Simulation summary

LaPtSiSn (space group P2₁/m, #11); r²SCAN; silicon electric field gradient (Vzz): -2.73 ×10²¹ V/m²; ηQ(Si): 0.06
Rh6IrCu (space group P4/mmm); r²SCAN; resistivity × MFP, worst axis: 7.67 ×10⁻¹⁶ Ω m²
C₁₄H₁₇FN₂O₂S (space group P2₁, #4); r2SCAN+rVV10; nearest-neighbour bond length d(C–H): 1.08 Å; nearest-neighbour bond length d(C–O): 1.22 Å; nearest-neighbour bond length d(C–F): 1.35 Å; nearest-neighbour bond length d(C–N): 1.37 Å; distance between nearest carbon atoms: 1.38 Å; nearest-neighbour bond length d(O–S): 1.49 Å
Li₄O₈VY₃ (space group C2, #5); r2SCAN+U; magnetic moment per atom: 0.0 Bohr magnetons per atom
ScPS₄ (scandium thiophosphate) (space group P-1, #2); r2SCAN + spin-orbit coupling; spin-splitting energy ΔE (VB): 0.00 meV; spin-splitting parameter α of the valence band: 0.00 eV Å; magnitude of the conduction-band spin splitting: 0.00 meV; conduction-band spin-splitting coefficient α: 0.00 eV Å
Am₂O₂Pb (space group I4/mmm, #139); r²SCAN; magnetic moment per atom: 2.4 Bohr magnetons per atom
Ta2Rh3Ir3 (space group Pmmm); r²SCAN; total DOS at the Fermi energy calculated with SOC: 0.36 per eV per atom; binding energy per atom relative to free atoms (SOC included): 6.95 eV/atom
BrCl₆HTc (space group P1, #1); r2SCAN+rVV10 shifted to the HSE06 gap; theoretical E_onset − Eg: 0.06 eV; lowest photon energy with direct absorption coefficient α_dir ≥ 10 μm⁻¹: 3.11 eV; direct contribution to the absorption coefficient at 589 nm: 0.00 per μm; ideal solar conversion efficiency of a 0.5 micron thick PV cell without phonon-assisted absorption: 7.9 %
AlV₅W₄ (space group P4/mmm, #123); r²SCAN; average atomic basin volume of vanadium from Bader analysis: 10.8 Å^3; average atomic basin volume of tungsten from Bader analysis: 19.2 Å^3; average atomic basin volume of aluminum from Bader analysis: 13.9 Å^3
Pd₅Pt₅Y₂ (space group Pmmm, #47); r²SCAN; bare plasma frequency ωpl: 4.61 eV; RMS Fermi velocity: 4.31 ×10⁵ m/s; figure of merit ρ0λ: 11.3 ×10⁻¹⁶ Ω m²; lowest Drude plasma frequency: 3.86 eV; maximum plasma frequency: 5.23 eV; ρ0λ along the best axis: 8.36 ×10⁻¹⁶ Ω m²
Pd8AuGa2 (space group Immm); r²SCAN; average interband contribution to Im(ε) in the 800–2500 nm range: 49
La₃O₈PuRb₄ (space group R-3m, #166); r2SCAN+U; cell volume per atom: 19 A^3/atom